Simulation summary

- Nb3C2 in R-3c, neutral Nb monovacancy (V_Nb), 40-site supercell, μ_C at the C-rich limit: HSE06 (remark: doubtful: it includes the strain energy of another functional's geometry) formation enthalpy 4.00 eV